Computed values

## α-cristobalite SiO2(101) at a hydroxyl coverage of 4.9 nm⁻² (one OH per silanol Si), reaction O-SiH2(NHtBu)* + NH3 → O-SiH(NH2)(NHtBu)* + H2 (co-reactant's ligand exchange; following O-H* + SiH2(NHtBu)2 → O-SiH2(NHtBu)* + tBuNH2; the grafted Si is bonded to one O of the surface), slab area 1.63 nm² per cell
rev-vdW-DF2//r2SCAN+rVV10 results
remark: r2SCAN+rVV10 missed its lab check on barriers; a higher saddle may lie on the way
activation barrier (from the adsorbed state): 1.44 eV
transition-state energy (relative to the separated reactants): 0.79 eV

## (2×1) Si(100) with one hydrogen atom chemisorbed on each atom of the surface dimers, etch step (*Si)2(*SiH)SiH + HCl(g) → (*Si)(*SiH)SiHCl + *SiH (HCl breaking the Si-Si back bond; doped with P; P in place of a subsurface Si, two bonds from the site), supercell cross-section 1.18 nm²
RPBE//r2SCAN+rVV10 results
remark: r2SCAN+rVV10 missed its lab check on barriers; a state is metallic, and so sensitive to the k-mesh; for very heavy doping, and the dopant's effect is uncertain by about 0.1 eV; other bonds change too
activation barrier (from the adsorbed state): 1.51 eV
transition-state energy (relative to the separated reactants): 1.65 eV
reverse barrier (from an intermediate): 0.91 eV
overall barrier (largest rise from any state to a later one): 1.65 eV

## bare Ge(111), with adatoms and rest atoms (2×2), etch step CH3Cl(g) → CH3 (on 1 Ge) + Cl (on 1 Ge) (CH3Cl breaking its C-Cl bond), supercell cross-section 1.66 nm²
RPBE//r2SCAN+rVV10 results
remark: not checked against measurements
activation barrier (from the adsorbed state): 0.71 eV
transition-state energy (relative to the separated reactants): 0.88 eV
reverse barrier: 2.28 eV
overall barrier (largest rise from any state to a later one): 0.88 eV